First-principles data

When argon interstitial at the 90° Shockley partial in cubic Si in Fd3̄m (Burgers vector 1/6⟨112⟩, line along ⟨110⟩, glide plane (111), core structure: glide set, with the double-period reconstruction, one defect per 15.4 Å of line) is calculated with r²SCAN, the nearest-neighbour distance of Ar in the bulk, charge state 0 is 2.55 Å, the Lowdin charge of Ar, bulk defect in charge state 0 is 0.30 e and the relaxation volume in the bulk, charge state 0 is 25.0 Å3.